- amorphous In-Ga-Zn oxide (In:Ga:Zn = 1:1:4), Zn atom (bonded to 4 O at 1.91 to 2.06 Å), defect-free, quenched sample 5: HSE06 on r2SCAN geometries (remark: such values missed their lab check; a learned potential made the glass) ⁶⁷Zn quadrupole coupling C_Q (eQV_zz/h) -22.5 MHz
- amorphous GaZnO_x (Ga/Zn = 1/2), Zn atom (with a share of the trapped electrons; neighbours O at 1.98, 2.10 and 2.16 Å; nearest metal Zn at 2.37 Å; 3.68 Å from the defect) at interstitial H (charge -1; as a hydroxyl; nearest metals Ga at 2.3 Å, Zn at 2.4 Å, Ga at 2.6 Å, Ga at 2.7 Å and Zn at 2.8 Å): HSE06 on r2SCAN geometries (remark: such values missed their lab check; a learned potential made the glass; it may ionize in a larger cell; metals trap two of the electrons, and in HSE06 such forms are almost never as stable as charge +1) ⁶⁷Zn quadrupole coupling C_Q (eQV_zz/h) -23.1 MHz, quadrupole asymmetry parameter η 0.58